Computed values

compound; symmetry; functional; result
LiMnP; P4222; r²SCAN+rVV10; "maximum altermagnetic spin splitting 0.30 eV; average altermagnetic (AM) splitting of opposite-spin bands 0.052 eV; energy of the lowest non-altermagnetic order relative to the lowest altermagnetic order 36.0 meV per magnetic atom"
MnO2; P42/m; r²SCAN+U; "maximum altermagnetic spin splitting 0.19 eV; average altermagnetic (AM) splitting of opposite-spin bands 0.035 eV; energy of the lowest non-altermagnetic order relative to the lowest altermagnetic order 8.2 meV per magnetic atom"
ordered CuFeTe0.5S1.5; No. 5; DFT-r2SCAN; "maximum altermagnetic spin splitting 0.39 eV; average altermagnetic (AM) splitting of opposite-spin bands 0.083 eV; energy of the lowest non-altermagnetic order relative to the lowest altermagnetic order 65.2 meV per magnetic atom"
CuFeS2; No. 42; DFT-r2SCAN; "maximum altermagnetic spin splitting 0.37 eV; average altermagnetic (AM) splitting of opposite-spin bands 0.076 eV; energy of the lowest non-altermagnetic order relative to the lowest altermagnetic order 21.8 meV per magnetic atom"
VP2O7; No. 43; r²SCAN+U; "maximum altermagnetic spin splitting 0.00 eV; average altermagnetic (AM) splitting of opposite-spin bands 0.001 eV; energy of the lowest non-altermagnetic order relative to the lowest altermagnetic order 0.2 meV per magnetic atom"
perovskite YRuO3; -; r²SCAN+rVV10; "maximum altermagnetic spin splitting 0.10 eV; average altermagnetic (AM) splitting of opposite-spin bands 0.016 eV; energy of the lowest non-altermagnetic order relative to the lowest altermagnetic order 2.7 meV per magnetic atom"
VTcI6; No. 43; r²SCAN+rVV10; "maximum altermagnetic spin splitting 0.44 eV; average altermagnetic (AM) splitting of opposite-spin bands 0.125 eV; energy of the lowest non-altermagnetic order relative to the lowest altermagnetic order 1.2 meV per magnetic atom"
ZnFeOF3; Cc; r²SCAN+U; "maximum altermagnetic spin splitting 0.32 eV; average altermagnetic (AM) splitting of opposite-spin bands 0.064 eV; energy of the lowest non-altermagnetic order relative to the lowest altermagnetic order 5.1 meV per magnetic atom"
Ni5Nb2O10; No. 65; r²SCAN+U; "maximum altermagnetic spin splitting 0.06 eV; average altermagnetic (AM) splitting of opposite-spin bands 0.011 eV; energy of the lowest non-altermagnetic order relative to the lowest altermagnetic order 11.1 meV per magnetic atom"
LiFeCl4; No. 43; r²SCAN+U; "maximum altermagnetic spin splitting 0.18 eV; average altermagnetic (AM) splitting of opposite-spin bands 0.033 eV; energy of the lowest non-altermagnetic order relative to the lowest altermagnetic order 4.1 meV per magnetic atom"
Mn2O(SO4); No. 141; r²SCAN+U+rVV10; "maximum altermagnetic spin splitting 0.30 eV; average altermagnetic (AM) splitting of opposite-spin bands 0.060 eV; energy of the lowest non-altermagnetic order relative to the lowest altermagnetic order 0.1 meV per magnetic atom"
MnFeIn2O6; No. 7; DFT-r2SCAN; "maximum altermagnetic spin splitting 0.22 eV; average altermagnetic (AM) splitting of opposite-spin bands 0.065 eV; energy of the lowest non-altermagnetic order relative to the lowest altermagnetic order 10.6 meV per magnetic atom"
TcF4; No. 64; DFT-r2SCAN; "maximum altermagnetic spin splitting 0.09 eV; average altermagnetic (AM) splitting of opposite-spin bands 0.017 eV; energy of the lowest non-altermagnetic order relative to the lowest altermagnetic order 0.0 meV per magnetic atom"
orthorhombic HoFeO3; -; r²SCAN+U; "maximum altermagnetic spin splitting 0.12 eV; average altermagnetic (AM) splitting of opposite-spin bands 0.020 eV; energy of the lowest non-altermagnetic order relative to the lowest altermagnetic order 27.9 meV per magnetic atom"
RbMnCl3; No. 62; r²SCAN+U+rVV10; "maximum altermagnetic spin splitting 0.05 eV; average altermagnetic (AM) splitting of opposite-spin bands 0.004 eV; energy of the lowest non-altermagnetic order relative to the lowest altermagnetic order 5.5 meV per magnetic atom"
CrVI2Br2; No. 15; r²SCAN+U+rVV10; "maximum altermagnetic spin splitting 0.15 eV; average altermagnetic (AM) splitting of opposite-spin bands 0.031 eV; energy of the lowest non-altermagnetic order relative to the lowest altermagnetic order 0.4 meV per magnetic atom"
Ca2FeGaO5; No. 46; DFT-r2SCAN; "maximum altermagnetic spin splitting 0.02 eV; average altermagnetic (AM) splitting of opposite-spin bands 0.003 eV; energy of the lowest non-altermagnetic order relative to the lowest altermagnetic order 6.0 meV per magnetic atom"
NaSrCu2F7; No. 15; DFT-r2SCAN; "maximum altermagnetic spin splitting 0.14 eV; average altermagnetic (AM) splitting of opposite-spin bands 0.031 eV; energy of the lowest non-altermagnetic order relative to the lowest altermagnetic order 1.5 meV per magnetic atom"
KMnCl3; No. 62; r²SCAN+U; "maximum altermagnetic spin splitting 0.05 eV; average altermagnetic (AM) splitting of opposite-spin bands 0.006 eV; energy of the lowest non-altermagnetic order relative to the lowest altermagnetic order 4.5 meV per magnetic atom"
Mn2NbN3; No. 36; DFT-r2SCAN; "maximum altermagnetic spin splitting 0.17 eV; average altermagnetic (AM) splitting of opposite-spin bands 0.028 eV; energy of the lowest non-altermagnetic order relative to the lowest altermagnetic order 12.0 meV per magnetic atom"
TlCu2O4; C2/c; DFT-r2SCAN; "maximum altermagnetic spin splitting 0.34 eV; average altermagnetic (AM) splitting of opposite-spin bands 0.085 eV; energy of the lowest non-altermagnetic order relative to the lowest altermagnetic order 2.4 meV per magnetic atom"
Co2SnS4; No. 121; DFT-r2SCAN; "maximum altermagnetic spin splitting 0.13 eV; energy of the lowest non-altermagnetic order relative to the lowest altermagnetic order 14.7 meV per magnetic atom"
Zn2VO(PO4)2; No. 108; r²SCAN+U; "maximum altermagnetic spin splitting 0.00 eV; average altermagnetic (AM) splitting of opposite-spin bands 0.001 eV; energy of the lowest non-altermagnetic order relative to the lowest altermagnetic order 0.0 meV per magnetic atom"
epsilon-FeO(OH); Pmn21; r²SCAN+U; "maximum altermagnetic spin splitting 0.42 eV; average altermagnetic (AM) splitting of opposite-spin bands 0.085 eV; energy of the lowest non-altermagnetic order relative to the lowest altermagnetic order 39.0 meV per magnetic atom"